Calculations on SrHN (No. 63) with DFT-PBEsol (remark: doubtful) yield a static dielectric constant of 12.7.

Calculations on MgCd2S2Te (No. 44) with DFT-PBEsol yield a formation energy of -0.74 eV/atom.

With SG4, we obtain for K2Cs2OAt2 (No. 139) (on the lattice of Cs2Rb2OAt2) a lowest optical phonon at the zone centre (negative if imaginary) of 27.03 cm⁻¹.

With RS-DDH, we obtain for Ca2AuO2Br (R-3m) a calculated band gap of 4.74 eV.

Calculations on K2Li2TiSe4 (C222) (+2.25% shear strain between [100] and [001]) with r²SCAN+D3(BJ)-ATM yield a static dielectric constant of 9.4.

Calculations on AgTiB (No. 63) (-2.4% biaxial strain in the (100) plane) with DFT (r2SCAN) yield a density of states within about 0.2 eV of the Fermi level of 0.340 states/eV per atom and a mean in-plane stress, positive in tension of -7.157 GPa.

Calculations on Sr2ScAuO6 (Fm-3m) with DFT-PBEsol (remark: doubtful) yield an electron effective mass of 0.52 m_e.

With DFT-PBEsol, we obtain for Lu2TeH4 (No. 166) (remark: without LO-TO splitting) a highest zone-center phonon of 1204 cm-1.

Calculations on BaBiAsB2O7 (R3) with r²SCAN+D3(BJ)-ATM (remark: doubtful) yield a hole mass (harmonic mean over directions) of 2.484 m_e.

Calculations on WVNb (No. 164) (+3.6% shear strain between [0001] and [1-100]) with SevenNet-0 (machine-learned potential) yield an energy relative to the unstrained cell of 2.829 meV/atom and a shear stress of 1.575 GPa.

Calculations on AlInBAs3 (No. 8) with r²SCAN+D3(BJ)-ATM yield a calculated smallest direct gap of 0.810 eV.

Calculations on BiInO2 (No. 194) with DFT (r2SCAN) yield a lattice constant a of 3.352 Å, a lattice constant c of 13.81 Å, a density of 8.789 g/cm³ and a mean distance to the nearest neighbour of 2.255 Å.

Calculations on WHfSi (No. 129) with DFT (r2SCAN) yield a lattice constant a of 3.753 Å, a lattice constant c of 7.155 Å, a density of 12.87 g/cm³, a mean distance to the nearest neighbour of 2.675 Å and a mean distance from W to its 8 nearest neighbours of 2.651 Å.

Calculations on Zn3AsCl2I (No. 6) with DFT-PBEsol yield an electron effective mass of 0.19 m_e.

Calculations on Al4GaInP2Sb4 (No. 8) with DFT (r2SCAN) yield a hole mass (harmonic mean over directions) of 0.197 m_e, a highest zone-centre vibration of the computed cell of 426.5 cm⁻¹ and an energy of mixing from GaAl2PSb2 and InAl2PSb2 in the Imm2 structure of 1.121 meV/atom.

With PET-OMat-S (machine-learned potential), we obtain for Zn2Ti3Ge (No. 123) (remark: without LO-TO splitting) a highest zone-center phonon of 255 cm-1.